optB86b-vdW predicts that CuBi [P-3] has a volume per atom of 23.4 Å3/atom. r2SCAN predicts that triplatinum tetroxide (Pt3O4) [Cmmm] has a volume per atom of 13.1 Å3/atom.